## underdense amorphous InGaZnO₄ of density 4.75 g/cm³, O atom (bonded to 1 In, 1 Ga and 2 Zn; 2.93 Å from the defect) at an O vacancy holding one H (charge +1; as H on metal; the missing O was bonded to 2 In and 1 Zn; nearest metals In at 1.7 Å, In at 2.4 Å, Ga at 3.1 Å, Zn at 3.3 Å and In at 3.6 Å)
DFT-r2SCAN results
remark: such values missed their lab check; a learned potential made the glass
oxygen-17 quadrupolar coupling C_Q: 3.04 MHz
electric field gradient asymmetry parameter: 0.15